1. ScF3(100) at its fivefold site, ligand transfer F* + AlCl(CH3)2 → Cl* + AlF(CH3)2, which hands Cl to a top Sc atom (originally bonded to 5 F), 1.62 nm² cell: r2SCAN+rVV10 d_Cl-Sc (new bond, product) 2.66 Å